Computed values

Formula  Space group  Theory  Volume in a learned potential, at its own relaxed structure [Å³ per atom]  Formation energy in a learned potential, at its own relaxed structures [eV per atom]  Energy above rivals in a learned potential, at its own relaxed structures [meV per atom]
monoclinic U4C2As2O  C2/m  the learned potential PET-OMATPES, at its own relaxed structure and not DFT's  18.50  -1.175  81
triclinic LaCu2SbO6  P-1  the learned potential PET-MAD, at its own relaxed structure and not DFT's  13.52  -1.685  140
rhombohedral Mn2Tl15S3  R-3m  the learned potential PET-OMATPES, at its own relaxed structure and not DFT's  27.59  -0.263  18
WTe2O7  P2/c  the learned potential PET-MAD, at its own relaxed structure and not DFT's  15.27  -1.448  89